{"compound": "SmBiPo", "space_group": "Pnma", "method": "PBEsol with Hubbard-I f levels", "theoretical band gap in the Hubbard-I approximation (zero or set by a 4f level) [eV]": 0.0}
{"compound": "SmInSn2", "space_group": "P4/mmm", "method": "PBEsol with Hubbard-I f levels", "theoretical band gap in the Hubbard-I approximation (zero or set by a 4f level) [eV]": 0.0}
{"compound": "EuBO3", "space_group": "R3m", "method": "PBEsol with Hubbard-I f levels", "theoretical band gap in the Hubbard-I approximation (zero or set by a 4f level) [eV]": 2.8}
{"compound": "EuGeTaO6", "space_group": "P312", "method": "PBEsol with Hubbard-I f levels", "theoretical band gap in the Hubbard-I approximation (zero or set by a 4f level) [eV]": 3.2}